First-principles data

NaRbHI in P4mm was studied in HSE06@PBE, where its computed direct band gap equals 4.594 eV.